Calculated properties

## Co2Pd2Pt5 (P-1)
r²SCAN with spin–orbit coupling results
magnetic anisotropy constant: 7.15 MJ/m³
magnetic anisotropy energy: 2.9 meV per magnetic atom
magnetic anisotropy field: 29 T
magnetic hardness parameter: 4.92
bound on the energy product: 74 kJ/m³

## KTiPSe5 (C2/m)
r²SCAN with spin–orbit coupling results
remark: The undoped crystal's own electrons and holes change the coefficient by 10 μV/K or more up to 10¹⁹ per cm³ at 900 K, and the second set's often at heavier doping and lower temperature too. Those values hang on the gap, and on giving electrons and holes the same relaxation time. r2SCAN usually makes a gap too narrow. HSE06 gives these bands a gap of 1.63 eV
undoped Seebeck coefficient (900 K): -42 μV/K

## CuAu-type CuInSe2
r²SCAN+rVV10 results
rms displacement along one axis at 298 K (Cu): 0.144 Å
rms displacement along one axis at 298 K (In): 0.115 Å
rms displacement along one axis at 298 K (Se): 0.111 Å

## KNiCoF6 (C2, monoclinic)
r²SCAN+U results
field gradient Vzz (K): -1.71 ×10²¹ V/m²
field gradient's asymmetry (K): 0.17
quadrupole coupling size (K): 2.49 MHz
highest NQR line (K): 1.25 MHz
field gradient Vzz (Ni): 0.80 ×10²¹ V/m²
field gradient's asymmetry (Ni): 0.35

## 33R-SiC (R3m), electrons
HSE06 with spin–orbit coupling results
Seebeck coefficient at 300 K (doping 1e+18 per cm³): -508 μV/K
Seebeck coefficient at 300 K (doping 1e+19 per cm³): -312 μV/K
Seebeck coefficient at 300 K (doping 1e+20 per cm³): -135 μV/K
Seebeck coefficient at 300 K (doping 1e+21 per cm³): -36 μV/K

## Na3IrO4 (Cmmm, orthorhombic)
r2SCAN results
field gradient Vzz (Ir): -17.5 ×10²¹ V/m²
field gradient's asymmetry (Ir): 0.40
quadrupole coupling size (Ir): 345 MHz
highest NQR line (Ir): 177 MHz

## corundum-type Mg4Nb2O9
r²SCAN with HSE06 band edges results
remark: only lower bounds
p type limit above valence band: 1.89 eV
n type limit below conduction band: 0.37 eV

## Fe6Ga2C (P4/mmm)
r²SCAN with spin–orbit coupling results
orbital moments (spins along c, C): 0.005 μB